{"formula": "HfB2", "sg": "P6/mmm", "case": "C trapped at a vacancy of B, C next to 3 B, including the vacancy's formation, C taken from diamond, removed B referred to the pure element", "xc": "r2SCAN+rVV10 on rescaled r2SCAN geometries", "remark": "not checked against measurements", "E_sol (no ZPE) [eV]": 2.06}
{"formula": "Ni2Si", "sg": "Pnma, #62", "case": "Ca(Si) center", "xc": "PBEsol on r2SCAN geometries", "remark": "not checked against measurements", "dissolution energy of Ca with elemental bulk Ca and Si as reference states [eV]": 2.93}
{"formula": "ZrSi2", "sg": "Cmcm", "case": "Ti on Zr's site", "xc": "RPBE on r2SCAN geometries", "remark": "not checked against measurements", "dissolution energy of Ti with elemental bulk Ti and Zr as reference states [eV]": 0.55}
{"formula": "added Rh atom in a-La2O3", "case": "q = +1, EF = Eg/2 above the VBM, average of the lowest-energy sites of all cells", "xc": "r2SCAN", "remark": "not checked against measurements; a learned potential made the glass; the glass settled further in some cells", "solution energy referenced to bulk Rh [eV]": 1.01, "solution energy with a gas-phase Rh atom as reference [eV]": -4.39}